La5Ir2Zn5 (#12) by HSE12s -> theoretical energy band gap 0.00 eV
Cu3PSe4 (#31), platinum substitutional on copper (site 2 of 2), 1 in 12 by r²SCAN+rVV10 (remark: doubtful: it includes the strain energy of another functional's geometry) -> substitution energy 1.28 eV
RhPd, (0001) slab, about 9 Å thick ({0001} on the underlying hexagonal axes), with Au for the outermost Pd by PBEsol+SOC -> average DOS within approximately ±0.2 eV of the Fermi level 1.184 states/eV per atom
Fe3Pt2Ni3 (#99), neutral platinum monovacancy (next to 8 Fe and 4 Ni), 32-atom cell, from the pure elements by BEEF-vdW (remark: doubtful: it includes the strain energy of another functional's geometry) -> defect formation energy 2.26 eV
Ba4PI5 (#12), (0 1 0) face, 9.7 Å film by HSE06 hybrid DFT -> E_vac − E_CBM 1.93 eV
Ag2HfCl6 (#162), 2D form, 4 layers by optB88-vdW (remark: doubtful: the cell may not be fully relaxed) -> E_vac − E_CBM 4.60 eV
Cr2Pt6B, (111) slab, about 14 Å thick (on the ordered crystal's own axes), with V for the outermost Cr by DFT (PBEsol) -> average DOS within approximately ±0.2 eV of the Fermi level 0.888 states/eV per atom, degree of spin polarisation around EF 80.87 %, largest local spin magnetic moment μ_spin 3.351 μ_B
La2Ta2O5Se2 (#139), (1 0 1) face, 8.0 Å film by DFT (PBEsol) -> average DOS within approximately ±0.2 eV of the Fermi level 0.407 states/eV per atom
NbMnCoGa, (110) slab, about 10 Å thick by DFT (PBEsol) -> average DOS within approximately ±0.2 eV of the Fermi level 0.648 states/eV per atom, degree of spin polarisation around EF -26.77 %, largest local spin magnetic moment μ_spin 3.116 μ_B
ScIn6AlN8 (#12), neutral indium monovacancy (site 1 of 3), 32-atom cell by r²SCAN+rVV10 -> net spin magnetization integrated over the cell 2.938 μ_B, largest local spin magnetic moment μ_spin 0.413 μ_B
Ni2AuSe3 (#164), silver substitutional on gold, 1 in 6 by r²SCAN+SOC (remark: doubtful: it includes the strain energy of another functional's geometry) -> substitution energy -0.25 eV
SnGe4STe2Se2 (#6) by DFT (PBEsol) -> mixing enthalpy with respect to R3m SnGe4SSe4 and R3m SnGe4STe4 16.62 meV/atom
Au2Zn2In (#127), (1 0 0) face, 7.8 Å film by HISS+SOC -> average DOS within approximately ±0.2 eV of the Fermi level 0.281 states/eV per atom
Rb2NiH4 (#139), (1 0 0) face, 5.9 Å film by DFT (PBEsol) -> theoretical energy band gap 1.66 eV
CsPbBr3 (#63) by HSE06 hybrid DFT -> theoretical energy band gap 3.58 eV
Sr4AuGa (P4/mmm), (101) surface, 11.1 Å film by DFT (PBEsol) -> nearest-neighbor distance averaged over all atoms 3.126 Å, film thickness (nucleus to nucleus) 10.17 Å, smallest interatomic separation 3.043 Å
Sb3Te2Se2 (#12), (0 0 1) face, 14.3 Å film by HISS -> work function φ 4.15 eV
YScZn6 (#123), neutral antisite yttrium on the scandium sublattice, 32-atom cell, from the pure elements by r²SCAN+SOC -> defect formation energy 0.03 eV
Ir2CoZn, (110) slab, about 8 Å thick, with Ni for the outermost Co by DFT-LDA -> theoretical energy band gap 0.00 eV
TaCo2NiSi5 (#156) by r2SCAN meta-GGA (remark: doubtful: it includes the strain energy of another functional's geometry) -> ΔEf -0.39 eV/atom
TaNb2WSe8 (Pmm2) by vdW-DF-cx -> average DOS within approximately ±0.4 eV of the Fermi level 0.596 states/eV per atom
V3Mo5N8 (#164), neutral molybdenum monovacancy (site 3 of 3), 32-atom cell, from the pure elements by r²SCAN+SOC -> defect formation energy 1.36 eV
V4Rh (#12), (0 1 0) face, 6.2 Å film by r2SCAN meta-GGA -> nearest-neighbor distance averaged over all atoms 2.455 Å, film thickness (nucleus to nucleus) 4.160 Å, smallest interatomic separation 2.434 Å
Ti8Al (#139), (0 0 1) face, 7.9 Å film by r2SCAN meta-GGA -> theoretical energy band gap 0.00 eV
YSc4AlN6 (#12) by PET-OMat-S+D3(BJ) (machine-learned potential) -> bulk elastic modulus 193 GPa
ZnO2 (#205), (0 0 1) face, 7.3 Å film by r2SCAN meta-GGA -> γ_surf 0.81 J m⁻²
Hf5Zr2C3N4 (Cm), Bi substituting for Zr (next to 3 C and 3 N), 1 in 6 by DFT (PBEsol) -> substitution energy 6.94 eV
Ta7Cr (#166), neutral tantalum monovacancy (site 1 of 3), 32-atom cell by v2-sregTM -> average DOS within approximately ±0.4 eV of the Fermi level 1.188 states/eV per atom
ordered MoAs0.75P0.25 (#6), silicon substitutional on arsenic (site 1 of 3), 1 in 12 by HSE06 hybrid DFT -> average DOS within approximately ±0.4 eV of the Fermi level 0.387 states/eV per atom
Y2Pt2Sn (P4/mbm), (100) surface, 7.6 Å film by HSE06 hybrid DFT -> work function φ 3.38 eV
Pd12NiSn3 (#123), neutral nitrogen interstitial, 32-atom cell by r²SCAN+rVV10 -> average DOS within approximately ±0.4 eV of the Fermi level 0.631 states/eV per atom
SrCaMnSe3 (Cmcm), P substituting for Se (6-fold site), 1 in 18 by r2SCAN meta-GGA (remark: not the ground state) -> substitution energy 2.06 eV